We ran LDA on the Ca-Mg-Al-Ga compound CaMg5AlGa (space group C2/c, no. 15) and found that its theoretical band-gap energy is 0.00 eV. When CoNiInSb (cobalt nickel indium antimonide) (space group Pmma, no. 51) (biaxially strained by -1.5% in the (100) plane) is calculated with PBEsol+SOC, the net magnetization is 0.11 Bohr magnetons per atom. When Mg4ZnSeTe4 (space group R3m, no. 160) is calculated with HSE06, the theoretical band-gap energy is 2.45 eV. When Ag3NbS3Se (space group R3m) is calculated with DD-PBE0, the theoretical Eg (direct) is 3.263 eV. We ran LDA on Cs4CrTe4 (cesium chromium telluride) (space group I-42m, no. 121) and found that its highest spin magnetic moment among all atomic sites is 1.965 Bohr magnetons, its E_MAE (easy axis > 0) is 0.006 meV atom⁻¹, its MCA energy density (+ easy axis, − easy plane) is 0.022 MJ/m³ and its orbital magnetic moment of the most magnetic element is 0.005 Bohr magnetons. When Pb3ZrTiRuO9 (space group Amm2) is calculated with PBEsol, the cell volume per atom is 12.9 A^3/atom. We ran r2SCAN+rVV10 on CaVS3 (space group Pnma) and found that its net magnetization is 0.20 Bohr magnetons per atom. We ran HISS on the Nb-Co-Zn compound Nb2Co3Zn2 (space group R-3m, no. 166) (alternating spin-up and spin-down (10-10) planes) and found that its net magnetization is 0.00 Bohr magnetons per atom. When the Mn-Pd-In compound MnPd6In (space group Cmcm, no. 63) is calculated with PBEsol, the crystal density is 11.15 g/cm³, the average nearest-neighbor distance is 2.747 Å, the a is 5.581 Å, the b is 15.48 Å and the cell length c is 5.571 Å. When NaBaHgSb (space group F-43m) is calculated with PBEsol, the formation enthalpy is -0.68 eV per atom. We ran PET-OMat-S (machine-learned potential) on MgHg2Zn2Te5 (magnesium mercury zinc telluride) (space group C2221, no. 20) and found that its cell volume per atom is 33.4 A^3/atom. We ran PBEsol on LaAg3O4 (space group Pm-3n) (on the lattice of LaCu3O4) and found that its theoretical band-gap energy is 0.00 eV. We ran PBEsol on Hf3FeIr2 (space group P4/mmm) and found that its formation enthalpy is -0.72 eV per atom. We ran PET-OMat-S+D3(BJ) (machine-learned potential) on W4S6TeSe (space group P1, no. 1) (remark: without LO-TO splitting) and found that its highest phonon wavenumber at q = 0 (without LO–TO splitting) is 418 cm-1. We ran r2SCAN0 on KAlS2 (potassium aluminum sulfide) (space group C2, no. 5) and found that its theoretical Eg (direct) is 5.458 eV. We ran mBJ on Ca2Zr3O8 (calcium zirconium oxide) (space group C2/m, no. 12) and found that its theoretical band-gap energy is 4.83 eV. We ran HSE06+D3 on C2H3As (space group Cmc21) and found that its theoretical band-gap energy is 4.06 eV. We ran LDA on Fe4AuGeC2 (space group P-6m2, no. 187) and found that its cell volume per atom is 10.5 A^3/atom. When AgAlS2 (space group Amm2) is calculated with HSEsol, the theoretical Eg (direct) is 1.035 eV. Experiment gives AgAlS2 (chalcopyrite, I-42d) a band gap of 3.13 eV. When Sr2HfRuO6 (strontium hafnium ruthenium oxide) (space group C2/m, no. 12) (at 10 gigapascals) is calculated with vdW-DF-cx, the theoretical band-gap energy is 0.00 eV. We ran r2SCAN on Sc2Al2GaN5 (scandium aluminum gallium nitride) (space group R-3m, no. 166) and found that its θD^el is 859.1 K. When the W-Co-Al compound WCo4Al3 (space group I4/mmm, no. 139) is calculated with PBEsol, the K0 is 209 GPa. When the Ta-Fe-Al compound TaFe2Al (space group P4/mmm, no. 123) is calculated with PET-OMat-S (machine-learned potential), the second-order elastic constant C44 is 94.88 GPa, the Poisson's ratio (Hill) is 0.277, the speed of sound (longitudinal, polycrystalline) is 5.874 km s⁻¹, the transverse wave speed cT in a polycrystalline solid is 3.262 km s⁻¹ and the θD^el is 459.5 K. We ran N12 on C14H8Se2 (space group Pbca, no. 61) (at 1 gigapascals) and found that its electron effective mass m* is 2.45 m_0.